First-principles data

ZrP2O6F2, 2D form by TM -> conduction band minimum below the vacuum level 3.54 eV
Ca3Lu4O9 in R3, v_Lu^{0} (site 4 of 4), 32-atom cell by DFT-r2SCAN -> average outward displacement of the defect's nearest neighbors 0.152 Å, maximum host-atom displacement 0.451 Å
CoCu5Al4 in C2/m by DFT-HSE06 -> DOS within ~0.2 eV of E_F 0.220 states/eV per atom, spin polarization near the Fermi level -5.09 %, largest atomic spin magnetic moment 1.893 Bohr magnetons
Fe3Pt2 in I4/mmm by DFT-r2SCAN -> formation energy from the elements -0.26 eV/atom
Co2Pt in I4/mmm, (110)-oriented surface, 5.6 Å film by MACE-MPA-0 (machine-learned potential) -> E_surf 2.12 J/m2
Ta2V3Ni in R-3m, Va_Ta^{0}, 24-atom cell by DFT-PBEsol -> DOS within ~0.4 eV of E_F 1.122 states/eV per atom
La2PtN2 in I4/mmm by DFT-PBEsol -> elastic constant C44 40.01 GPa, ν_H 0.306, aggregate compressional wave velocity V_P 4.647 km/s, transverse elastic wave velocity in the polycrystal 2.456 km/s, Debye temperature (elastic) 315.9 K
CdCoO2 in P4/mmm by PET-OMat-S (machine-learned potential) -> V/N 12.0 A^3/atom
Ti4GaAlN2 in P-6m2, O_i^{0}, 32-atom cell by r2SCAN+rVV10 -> DOS within ~0.4 eV of E_F 0.402 states/eV per atom
Mg2C3 in Pnnm, Zn substituting for C (2-fold site), 1 in 24 by vdW-DF2 (remark: doubtful: the moment doesn't fit the electron count, so bands are partly filled on this k-mesh) -> total spin magnetic moment of the cell 1.784 Bohr magnetons, largest atomic spin magnetic moment 0.300 Bohr magnetons
CdSnPSb in P1, Pb substituting for Sn, 1 in 10 by DFT-HSE06 -> calculated widest DOS gap near the Fermi level E_F 0.526 eV, calculated energy gap between occupied and unoccupied states 0.526 eV
Ca2MgV2O8 in R-3m by DFT-HSE06 -> calculated band gap E_g 5.03 eV
Mg2InN in R-3m, (11-20)-oriented surface, 4.8 Å film by TM -> work function φ 4.11 eV
Ta2Nb in I4/mmm by DFT-r2SCAN -> lattice parameter a 3.305 Å, unit-cell edge length c 9.906 Å
NiZnAl4 in Fddd by DFT-PBEsol -> DOS within ~0.4 eV of E_F 0.300 states/eV per atom
FrAsH in C2/m by DFT-HSE06 (remark: doubtful: it includes the strain energy of another functional's geometry) -> formation energy from the elements -0.30 eV/atom